Calculated properties

* Y6RhAg5 (Cmmm): DFT-r2SCAN formation energy -0.41 eV per atom
* TaRu5Si4 (No. 123): DFT-r2SCAN formation energy -0.62 eV per atom
* MgFeP4O12 (No. 15): r2SCAN+U formation energy -2.50 eV per atom
* Y16Hf15GeO56 (No. 166): DFT-r2SCAN formation energy -3.77 eV per atom
* CsAgSn3 (I4mm): DFT-r2SCAN formation energy -0.14 eV per atom
* Ba2Sr2Bi2S (No. 139): r2SCAN+rVV10 formation energy -1.52 eV per atom
* Ca3Pd4Si4 (No. 71): DFT-r2SCAN formation energy -0.81 eV per atom
* SrCu2GeSe4 (No. 40): r2SCAN+rVV10 formation energy -0.81 eV per atom